At the HSE06 on r2SCAN geometries level, a lattice As atom given an initial recoil energy in InGaAs2 (CuAu-ordered zinc blende structure, bonded to 2 Ga and 2 In, 144-atom cell at 0 K, kicked about 3° off [1-11], 5° from pointing at a bonded neighbour, on a line that passes 0.2 Å from the Ga atom 2.5 Å ahead, one trajectory after a recoil of 9.95 eV) (remark: not checked against measurements) shows an E_stored (relaxed defect configuration) of 4.89 eV.
At the PBEsol on r2SCAN geometries level, a lattice O atom given an initial recoil energy in InGaZnO4 (layered, Ga/Zn-ordered structure, axes b < a < c, bonded to 2 Ga and 2 Zn, 182-atom cell at 0 K, kicked along [1 -0.3 -0.75], 42° from pointing at a bonded neighbour, on a line that passes 0.3 Å from the O atom 2.6 Å ahead, one trajectory after a recoil of 24.8 eV) (remark: not checked against measurements) shows an E_stored (relaxed defect configuration) of 5.29 eV.
According to PBEsol on r2SCAN geometries, a lattice Mo atom given an initial recoil energy in MoS2 (2H polytype, bonded to 6 S, 150-atom cell at 0 K, at r2SCAN+rVV10's lattice, kicked along [-1 0.73 0.27 -0.02], 55° from pointing at a bonded neighbour, on a line that passes 0.8 Å from the Mo atom 3.1 Å ahead, one trajectory after a recoil of 42.8 eV) (remark: not checked against measurements; run without spin, though a magnetic state lies lower) has an E_stored (relaxed defect configuration) of 8.89 eV.
At the r2SCAN molecular dynamics level, a lattice Ga atom given an initial recoil energy in GaP [F-43m] (bonded to 4 P, 144-atom cell at 0 K, kicked along [1 1 0.17], 28° from pointing at a bonded neighbour, on a line that passes 0.5 Å from the Ga atom 3.8 Å ahead) (remark: not checked against measurements; the atoms were still rearranging at a trajectory's end) shows an E_stored (relaxed defects, E_PKA = 35.7 eV) of 7.70 eV.
According to RPBE on r2SCAN geometries, a lattice Ga atom given an initial recoil energy in GaSb [F-43m] (bonded to 4 Sb, 144-atom cell at 0 K, kicked about 3° off [-1-1-1], 68° from pointing at a bonded neighbour, on a line that passes 2.3 Å from the Sb atom 4.5 Å ahead, one trajectory after a recoil of 6.31 eV) (remark: not checked against measurements) has an E_stored (relaxed defect configuration) of 3.14 eV.